Computed values

Within LDA+U, rhombohedral BaNiO8Te2 (R-3) (spin-parallel state) is found to have a calculated E_gap of 1.03 eV.
Within PBEsol+SOC, tetragonal Ga4MnNi5 (P4/mmm) (at 20 GPa) is found to have a calculated E_gap of 0.00 eV.
Within HSE06 hybrid DFT, orthorhombic AlIn3NP3 (Amm2) (using the Ga3AlNP3 cell parameters) is found to have a calculated E_gap of 0.42 eV.
Within WC, rhombohedral H6MgTi (R-3) is found to have a calculated E_gap of 0.00 eV.